formula; symmetry; system; theory; result
YAu5As; P4/mmm, tetragonal; -; MACE-MPA-0 (machine-learned potential); lowest zone-center optical phonon frequency (negative if imaginary) 21.17 1/cm
ordered BeHg2Se2.5Te0.5; P3m1, trigonal; -; PET-OMAD-S (machine-learned potential); lowest zone-center optical phonon frequency (negative if imaginary) 15.65 1/cm
CaZnPN; P4/nmm; -; HSE03; lowest zone-center optical phonon frequency (negative if imaginary) -167.3 1/cm
ZnY3N; Pm-3m, cubic; -; HSEsol; lowest zone-center optical phonon frequency (negative if imaginary) 94.23 1/cm
Sr2PtTeO6; C2/m, monoclinic; -; r²SCAN; "lowest zone-center optical phonon frequency (negative if imaginary) 108.8 1/cm; orientation-averaged phonon thermal conductivity at 300 K 8.638 W/(m K); lattice thermal conductivity (κxx + κyy + κzz)/3 at 300 K with one isotope per element 8.673 W/(m K)"
Ga2SiS; I-42d, tetragonal; -; GGA-PBEsol; "lowest zone-center optical phonon frequency (negative if imaginary) 77.82 1/cm; mean clamped-ion dielectric constant 12.07; mean long-wavelength refractive index 3.474"
ScMo5; Cmmm, orthorhombic; -; HSE; lowest zone-center optical phonon frequency (negative if imaginary) 177.3 1/cm
ordered Ga0.5Al0.5BSb2; Pmm2, orthorhombic; +2% equibiaxial strain in (001); PET-OMat-S (machine-learned potential); lowest zone-center optical phonon frequency (negative if imaginary) 64.76 1/cm